First-principles data

DFT-HSE06 gives monoclinic Mn₂Ga₂AlIn intermetallic (space group Cm, monoclinic) a magnetic moment per atom of 0.98 Bohr magnetons per atom.